DFT results

At the LDA level, YAgCu (I4mm, tetragonal) shows a density of states N(E) averaged over approximately E_F ± 0.2 eV of 0.438 states/eV per atom and a ⟨v_F⟩ of 5.572 10⁵ m/s.

According to r²SCAN+D3(BJ)+SOC, the (1 0 0) surface plane of Ca₃Mg₂In₃ (Immm, orthorhombic) (11.7 Å thick film) has a density of states N(E) averaged over approximately E_F ± 0.2 eV of 0.574 states/eV per atom.